HfTaNbC$_{3}$ (space group Imm2) by DFT-r2SCAN -> lattice parameter a 3.196 angstrom, b 4.523 angstrom, lattice parameter c 9.592 angstrom
ThCr2Si2-type BaRu2As2 (space group I4/mmm), Sb substituting for As, 1 in 10 by DFT-r2SCAN -> lattice parameter a 4.189 angstrom, lattice parameter c 12.44 angstrom, average bond length at the dopant site (4 nearest neighbors) 2.566 angstrom, per-atom volume change ΔV/V$_{0}$ 1.603 %
PtNi$_{3}$GeSi (space group P3m1), palladium-on-platinum substitution ($\mathrm{Pd_{Pt}}$) (10-fold site), with 16.7% palladium by DFT-PBEsol -> lattice parameter a 3.935 angstrom, lattice parameter c 11.12 angstrom, average bond length at the dopant site (10 nearest neighbors) 2.538 angstrom, per-atom volume change ΔV/V$_{0}$ -0.274 %
Ge$_{3}$Si (space group C2/m) by DFT-r2SCAN -> lattice parameter a 13.15 angstrom, b 3.969 angstrom, lattice parameter c 6.869 angstrom, theoretical density 4.629 g cm⁻³, average distance from each atom to its closest neighbor 2.404 angstrom, lattice parameter β (conventional cell) 100.0 deg
Ga$_{3}$P$_{2}$As (space group P3m1) by DFT-PBEsol -> lattice parameter a 3.898 angstrom, lattice parameter c 9.535 angstrom
hexagonal InGaO$_{3}$ (space group P6$_{3}$/mmc), germanium-on-indium substitution ($\mathrm{Ge_{In}}$), with 25% germanium by DFT-PBEsol -> lattice parameter a 3.303 angstrom, lattice parameter c 12.08 angstrom, average bond length at the dopant site (6 nearest neighbors) 2.138 angstrom, per-atom volume change ΔV/V$_{0}$ -0.951 %
BVS4 (space group I-4) by DFT-PBEsol -> lattice parameter a 5.056 angstrom, lattice parameter c 9.089 angstrom
WGeSi (space group I4mm) by DFT-PBE -> lattice parameter a 3.287 angstrom, lattice parameter c 8.082 angstrom